Computed values

Formula  Symmetry  Case  Method  Remark  Result
Ge6O  No. 162  P = 20 GPa  GGA-PBEsol  -  volume change -15.89 %
ordered Ga0.5Al0.5As  No. 156  -  GGA-PBEsol  without LO-TO splitting  ω_max(Γ) 354 cm-1
Ta2NbWRu4  P4mm  -  GGA-PBEsol  -  formation energy per atom -0.13 eV/atom
Na2SO  No. 157  -  GGA-PBEsol  -  V/N 17.3 Å3/atom